Simulation summary

Q: What does HSEsol give for Cd2SiTe4 [I-42m]?
A: The calculated E_gap is 2.32 eV.

Q: What does HSE06+D3 give for HgInGaSe4 [I-4]?
A: The atomic volume is 25.8 Å^3/atom.

Task: estimate the r2SCAN result for CePtGe [I41md] (remark: the magnetic order is undecided).
Answer: maximum magnetic moment on an individual atom 0.92 μB, net magnetization 0.17 T, magnitude of the spin polarization at the Fermi level 44 % and FM stabilisation energy against the most favourable competing order 1 meV per magnetic atom

Task: estimate the r2SCAN result for MgNi8 [I4/mmm].
Answer: atomic volume 11.0 Å^3/atom

Q: What does r2SCAN give for RuIrCu2Zn4 [P4/mmm]?
A: The ρ is 10.91 g/cm3, the decomposition energy ΔE_d (compound minus competing phases) is 50 meV atom⁻¹, the cohesive energy is 3.50 eV per atom and the density of states at the Fermi level is 0.39 per eV per atom.

Task: estimate the r2SCANh result for Na3GaGeO5 [Pna2_1].
Answer: calculated minimum direct band gap 4.38 eV, ρ 3.61 g/cm3 and decomposition energy ΔE_d (compound minus competing phases) 5 meV atom⁻¹

Q: What does r2SCAN+U give for Co4O3(PO4)2 [P-1]?
A: The elastic shear modulus is 91 GPa and the modulus of elasticity is 227 GPa.

Task: estimate the r2SCAN+rVV10 result for NbBr3F6 [C2].
Answer: magnetic moment 0.00 μ_B/atom